{"compound": "CHCHCHCC adsorbed on Al/Cu-terminated η2-CuAl(001) (axes b < c < a)", "method": "rev-vdW-DF2", "remark": "this method missed its lab check; the surface itself rearranges", "energy of formation from CH4(g) and H2(g) [eV]": 6.92}
{"compound": "N dangling bond (backed by three Ga) near the interface of Al2O3 on Al0.25Ga0.75N(0001)", "system": "1.0 Å into the Al0.25Ga0.75N from interface 2, the N face, (000-1), of Al0.25Ga0.75N against Al2O3, total charge 0, reaction: N-H → bare N + H on a nearby anion", "method": "r2SCAN + transition-state theory with a kT/h prefactor", "remark": "one path at one site in one model; not checked against measurements", "log10 of the zero-point-energy-corrected forward reaction frequency in Hz (s⁻¹) at 125 °C": -7.3, "log10 of the zero-point-energy-corrected forward reaction frequency in Hz (s⁻¹) at 400 °C": 1.2}
{"compound": "cubic Al8As7Sb", "space_group": "No. 216", "system": "Rh_{Al}, ordered-alloy host, Wyckoff position 16e, coordinated by 3 As and 1 Sb (mean bond length 2.49 Å), elemental reservoirs", "method": "HSE06", "remark": "a hybrid suits this metal reservoir poorly; not checked against measurements", "defect formation energy at mid-gap [eV]": 1.81, "stable charge state q at midgap EF [e]": 0.00, "formation energy at the VBM for charge state +1 [eV]": 1.36, "formation energy at the VBM for charge state 0 [eV]": 1.81, "formation energy at the VBM for charge state -1 [eV]": 2.94}
{"compound": "tetragonal CNTi2", "space_group": "No. 141", "system": "Ta_{Ti}, alloy with ordered site occupancies", "method": "optB86b-vdW on r2SCAN geometries", "remark": "not checked against measurements", "defect formation energy of dissolved Ta, chemical potentials fixed by bulk Ta and bulk Ti [eV]": 0.85}
{"compound": "tetragonal tungsten silicide", "space_group": "No. 139", "system": "migration of the P interstitial, kick-out path with P replacing lattice Si, fastest axis [001]", "method": "r2SCAN + harmonic transition-state theory", "remark": "not checked against measurements; most of the impurity would be trapped at vacancies, so a measured diffusivity would be lower; reaching this path from the most stable site may cost more", "log10 diffusivity (m²/s, T = 100 °C)": -22.3, "log10 diffusivity (m²/s, T = 400 °C)": -15.1, "log10 diffusivity (m²/s, T = 800 °C)": -11.6, "apparent activation energy of the diffusion coefficient at 400 °C [eV]": 1.21, "log10 D0 (D0 in m²/s, T = 400 °C)": -6.0}
{"compound": "clean Al(111)", "system": "ordered monolayer of the alkyne C20H38 (R-C≡CH → RCC* + ½ H2, R = octadecyl)", "method": "optB88-vdW on rev-vdW-DF2 geometries", "remark": "this kind of calculation missed its lab check", "molecular areal density of lowest energy per molecule (candidates 3.63, 4.15 and 4.84) [molecules/nm²]": 4.15}
{"compound": "thermal ALD of Ni on Ni(111) using nickelocene followed by H2", "system": "doses: 10 Pa for 2 s then 100 Pa for 10 s, with 5 s purges", "method": "a mean-field microkinetic model on rev-vdW-DF2 (worse than guessing on published processes)", "remark": "this model missed its lab check; the model has no sink for the precursor's carbon, so any that stays limits growth; self-limited growth", "net Ni growth per cycle at 300 °C [atoms/nm²]": 1.7, "net Ni growth per cycle at 400 °C [atoms/nm²]": 1.7}
{"compound": "otherwise clean Si0.5Ge0.5(001)-2×1, strained to the lattice of Si (−2.0%)", "system": "reaction SiH2* → SiH* + H* (decomposition of an adsorbed fragment; the group's H moves to a surface Si atom that is two bonds from its site) bridging the two atoms of one dimer (Si and Si), 2.36 nm² cell", "method": "r2SCAN+rVV10", "remark": "one random arrangement of the alloy; the path was followed in a higher electronic state", "ZPE correction to the reaction energy [eV]": -0.02}
{"compound": "amorphous-phase Ti60Al15O25", "system": "amorphized by a melt-quench cycle", "method": "PBEsol", "remark": "a learned potential made the glass", "characteristic distance from Al to its nearest Al neighbour [Å]": 2.70, "typical nearest-neighbour distance from Al to O [Å]": 3.21, "typical nearest-neighbour distance from Al to Ti [Å]": 2.64, "characteristic distance from O to its nearest O neighbour [Å]": 2.59, "typical nearest-neighbour distance from O to Ti [Å]": 1.99, "characteristic distance from Ti to its nearest Ti neighbour [Å]": 2.70}
{"compound": "the reaction 5 Ti(CH3)2Cp2(g) + 3 SiH3CH3(g) → Ti5Si3(s) + 10 CpH(g) + 13/2 C2H4(g) + 6 H2(g)", "method": "optB88-vdW//rev-vdW-DF2", "remark": "this method missed its lab check, putting depositions too far uphill", "electronic energy change of the reaction, ΔE [eV]": 11.39, "free energy change of the reaction at 200 °C, 1 bar of each gas [eV]": 0.62, "free energy change of the reaction at 300 °C, 1 bar of each gas [eV]": -1.41, "free energy change of the reaction at 400 °C, 1 bar of each gas [eV]": -3.40}
{"compound": "alpha-aluminum(III) oxide", "space_group": "No. 167", "system": "Zn_{Al}, net magnetization 1 μB (q = 0), 0 μB (q = -1)", "method": "r²SCAN", "ΔQ (0/-1) [amu^½ Å]": 1.12, "largest atomic displacement between the 0 and -1 charge states [Å]": 0.10}
{"compound": "short-circuited metal-insulator-metal stack (metal: Mo(110), insulator: wurtzite Al0.67Sc0.33N(0001))", "system": "8 cation planes thick, ordered alloy with zigzag chains of the rarer cation, bcc Mo strained to fit the film, single domain, with Si in place of all the outermost cations at its top interface, polarized away from the top interface", "method": "LDA on r2SCAN+rVV10 geometries", "remark": "not checked against measurements; an interface reacted", "Φn(top interface) − Φn(stoichiometric top interface) [eV]": -0.29}